formula, space group, case, functional, remark, result
rhombohedral IGZO, "R3m, No. 160", "substitutional F on the O site (F_{O}), direction-averaged, ordered crystal model, O site in a 1 Ga/3 Zn coordination shell, defect charge q = +1, N_def = 1×10^20 cm^-3, phonon-electron scattering omitted", r2SCAN + T-matrix and Boltzmann transport, "this method missed its lab check on dopants that give free carriers; the real, disordered material conducts heat much less well", lattice thermal conductivity at room temperature with defect scattering from the mass difference only 24.8 W/m-K
3C-SiC, F-43m, "Fe on C's site, charge +2, 2 unpaired electrons, Fe relaxed off the site, like an interstitial beside a vacancy, no free-carrier scattering", r2SCAN + T-matrix and Boltzmann transport, "this method missed its lab check on dopants that give free carriers; the defect's scattering is probably a little low; leaves out scattering by the defect's spin or reorientation; may not be converged in the phonon mesh; rough, as it's largely extrapolated to long waves", phononic thermal conductivity at room temperature with 1 × 10²¹ defects per cubic centimetre 79.3 W/m-K
wurtzite AlN, P63mc, "interstitial B, charge +1, no free-carrier scattering, 1e20 defects/cm³", r2SCAN + T-matrix and Boltzmann transport, this method missed its lab check on dopants that give free carriers; the defect's scattering is probably a little low, in-plane (⊥ c) lattice thermal conductivity at room temperature 167 W/m-K; κL ∥ c at room temperature 154 W/m-K
α-aluminum(III) oxide, -, "substitutional Ni on the Al site (Ni_{Al}), defect conc. 1E20/cm3, q = -1, 2 unpaired e⁻, excl. free-carrier scattering", HSE06 (partly with r2SCAN force constants) + T-matrix and Boltzmann transport, the same calculation in r2SCAN missed its lab check on dopants that give free carriers; the defect's scattering is probably a little low; leaves out scattering by the defect's spin or reorientation, in-plane (⊥ c) lattice thermal conductivity at room temperature 32.0 W/m-K; κL ∥ c at room temperature 33.0 W/m-K